Computed values

r2SCAN+rVV10 gives Bi3InPb3Te8 (R-3m, #166) a modulus of rigidity of 14 GPa and a Young's modulus E of 38 GPa.
r2SCAN gives TiV3O (P4/nmm) a heat of formation of -1.13 eV per atom.